{"formula": "tetragonal YAcNb₂O₈", "sg": "I4̄, tetragonal", "xc": "r²SCAN", "atomic volume [Å^3/atom]": 13.8}
{"formula": "tetragonal Ba₂LaCuInO₇", "sg": "I4mm, tetragonal", "xc": "r²SCAN", "atomic volume [Å^3/atom]": 14.5}